Calculated properties

r2SCAN predicts that NaLa2GaS5 (space group Cmc21) has a 5d orbital population per La atom (occupied states) of 1.7, a 4f orbital population per La atom (occupied states) of 0.2, a La 4f-band center vs. VBM (occupied states) of -1.37 eV, a 4s orbital population per Ga atom (occupied states) of 1.0, a Ga 4s-band center vs. VBM (occupied states) of -7.47 eV and a 4p orbital population per Ga atom (occupied states) of 1.7.